Formula, Symmetry, Theory, Cell volume per atom [A^3/atom]
YNbP2, R-3m, HSE06, 18.6